DFT results

When Cs2Zn3Te4 (#72) is calculated with r²SCAN, the shear modulus μ is 12 GPa and the elastic modulus (E) is 30 GPa.